Calculated properties

Within r2SCAN+SOC, intermetallic MgHfZrIn (space group Pmmm, orthorhombic) (remark: doubtful: it includes the strain energy of another functional's geometry) is found to have an energy of mixing from MgZr2In and MgHf2In in the P4/mmm structure of -3.602 meV/atom.